| formula | space group | case | method | remark | result |
|---|---|---|---|---|---|
| YZr2N3 | C2/m | - | DFT (r2SCAN) | - | magnetic moment 0.0 μB/atom |
| VMoC | P3m1 | interstitial Fe | DFT (r2SCAN) | - | binding energy (BE) of one additional Fe atom -3.95 eV; volume occupied by a single inserted Fe atom 14.7 Å3; net cell magnetic moment change ΔM for one added Fe atom 1.7 μ_B |
| Ca3SbBO3 | P63/mmc | - | DFT (r2SCAN) | - | static dielectric constant κ 12 |
| Sc2AsS | R-3m | (10-14) facet | RPBE | on (10−14), next to Sc | RPBE activation energy for H2 dissociation from the gas phase 1.62 eV; transition-state energy E_TS for dissociative adsorption of H2 with the RPBE functional 1.62 eV; RPBE dissociative adsorption energy of H2 (adjacent fragments) 1.29 eV |
| CoNiB | Fmmm | (1 1 3) facet | DFT (r2SCAN) | - | adsorption energy of the undissociated NH3 molecule with the r²SCAN meta-GGA -1.11 eV |
| Sc16Cu32AuGa15 | Im-3m | without spin polarization | DFT (r2SCAN) | - | crystallographic density D_x 7.17 g/cm3; cohesive energy per atom 4.07 eV/atom; N(E_F) 0.358 per eV per atom |
| AgIn8 | I4/mmm | - | DFT (r2SCAN) | - | theoretical energy gap 0.0 eV |
| Mn5Ga | Cmmm | - | DFT (r2SCAN) | - | crystallographic density D_x 6.49 g/cm3; decomposition energy (negative if stable) 10 meV atom⁻¹; cohesive energy per atom 3.26 eV/atom; N(E_F) 0.51 per eV per atom |